Simulation summary

With MACE-MPA-0 (machine-learned potential), we obtain for Pt8CuAg3 (P-4m2) (remark: doubtful: the cell and its end members may not have kept one structure) a ΔE_mix vs. Fd-3m Pt2Ag and Fd-3m Pt2Cu of 0.855 meV per atom.

With HSEsol+SOC, we obtain for tetragonal Pt8Cu3Ag (P-4m2, no. 115) (remark: doubtful: it includes the strain energy of another functional's geometry) a ΔE_mix vs. Fd-3m Pt2Ag and Fd-3m Pt2Cu of 2.384 meV per atom.

With HSE06, we obtain for tetragonal Pt4CuAg (I-4m2, no. 119) (remark: doubtful: it includes the strain energy of another functional's geometry) a ΔE_mix vs. Fd-3m Pt2Ag and Fd-3m Pt2Cu of 3.504 meV per atom.